PET-MAD-S 1.6 (machine-learned potential) predicts that orthorhombic InAuAgBa2 in Pmmn has an E_form of -0.57 eV/atom.
DFT-HSE06 gives orthorhombic AlIn3ScN5 in Imm2 ((001) biaxial strain, ε = +3%) a distance from N to its farthest first-shell neighbor of 2.167 Å and a (001) out-of-plane strain of -4.582 %.
DFT-HSE06 gives monoclinic AuSr2AsO6 in C2/m a calculated lowest direct bandgap of 3.265 eV and an orientationally averaged effective hole mass (harmonic average) of 2.967 m0.
DFT-HSE06 predicts that orthorhombic Mn2CuSrF8 in Cmmm (same cell size and shape as SrCuFe2F8) (remark: doubtful) has a maximum site-projected spin moment of 4.622 μB.
GW (G0W0 from r²SCAN) gives La2PbI2 in R-3m (-0.5% biaxial strain in the (001) plane) a strong-absorption onset (α = 10 μm⁻¹) of 0.906 eV, a 589 nm reflectivity of 24.76 %, an index of refraction at 589 nm of 2.480, a k (589 nm) of 1.037, an index of refraction at 193 nm of 1.627 and a k (193 nm) of 1.770.
MACE-MPA-0 (machine-learned potential) gives tetragonal LiPt4Sc5 in P4/mmm a frequency of the lowest Γ-point optical mode (negative values denote imaginary frequencies) of 38.48 1/cm.
vdW-DF3-opt2 gives trigonal Sn2BO3Br in P321 a volume of 19.4 A^3/atom.
PET-MAD-S 1.6+D3(BJ) (machine-learned potential) gives monoclinic Pt2ZrSe6 in C2/m ((001) biaxial strain, ε = +1.2%) a strain energy per atom of 1.458 meV atom⁻¹ and a ⟨σ∥⟩ (tension positive) of 0.853 GPa.
DFT-PBEsol gives Zr3ReAl3Si2 in P-62m (+2% uniaxial strain along [0001]) a volume of 17.1 A^3/atom.
rVV10 gives trigonal PtNbS3Se in P3m1 an incompressibility of 48 GPa.
r²SCAN+D3(BJ) gives C20H17ClN2O4 in P1 a calculated lowest direct bandgap of 3.488 eV.
DFT-PBEsol gives double perovskite TaAlSr2O6 in Fm-3m a median energy of optical excitations of 8.670 eV.
DFT-PBEsol predicts that orthorhombic Al5AuMoTi in Pmm2 has a density of states within about 0.2 eV of the Fermi energy of 0.485 states/eV per atom, an isotropic shear modulus μ (Hill approximation) of 77.96 GPa, a Hill-averaged Young's modulus of 196.6 GPa, a Hill-averaged Poisson ratio of 0.261, a speed of sound (longitudinal, polycrystalline) of 6.109 km/s and an aggregate shear-wave velocity VS of 3.476 km/s.
DFT-r2SCAN predicts that TaPt2Pd in Pmmn (-1.6% biaxial strain in the (001) plane) has a distance from Ta to its farthest first-shell neighbor of 2.858 Å and a (001) out-of-plane strain of 1.449 %.
PET-OMat-S+D3(BJ) (machine-learned potential) gives trigonal SnHf4S7Se3 in P3m1 (uniaxially strained by +1.6% along [11-20]) a volume of 22.8 A^3/atom.
rVV10 predicts that tetragonal Ti2SiBiTe2 in P-4m2 has an elastic constant C33 of 141.1 GPa, an elastic constant C44 of 30.30 GPa and a Hill-averaged Poisson ratio of 0.301.